rhombohedral yttrium oxyfluoride in R-3m, As incorporated on the O sublattice (As_O)
functional: DFT (r2SCAN)
local magnetic moment on the As atom in charge state 0, within its PAW sphere: 0.36 Bohr magnetons